Calculated properties

rVV10 predicts that AuAs2OF11 in P1 (middle pair) has a DOS within ~0.4 eV of EF of 0.052 states/eV per atom and an E_int of the pair (< 0 for attraction) of -0.028 eV.

r²SCAN+rVV10 predicts that a selenium atom occupying an iodine lattice site (Se_I) in a sheet of strontium hydride iodide (SrHI) (1 in 8) (remark: doubtful) has an ionization potential (IP) of 6.56 eV.

r²SCAN+D3(BJ) predicts that an arsenic atom occupying a carbon lattice site (As_C) (2-fold site) in K3CuC4N4 in R3c (1 in 8) has a total spin moment per cell of 1 μB and a largest local magnetic moment (spin contribution) of 0.343 μB.

r²SCAN predicts that the neutral titanium vacancy (V_Ti) in ZrTiCu2Si4 in P4mm (32-atom cell) has an average outward movement of the atoms coordinating the defect site of -0.051 Å and a displacement d_max of the most displaced host atom of 0.093 Å.

SCAN gives MnRuBi4 in P2/m a magnetic moment per atom of 0.62 Bohr magnetons per atom.

PBEsol predicts that Bi2Ge3O9 in P63/m (remark: doubtful: it includes the strain energy of another functional's geometry) has a heat of formation of -1.40 eV/atom.

SOGGA11 predicts that a neutral titanium-on-zirconium antisite (Ti_Zr) in HfZrTi2As2 in I4mm (30-atom cell) has a DOS within ~0.4 eV of EF of 0.603 states/eV per atom.

PBEsol predicts that Mg3ZnW4O16 in C2 has a V/N of 11.0 Å^3/atom.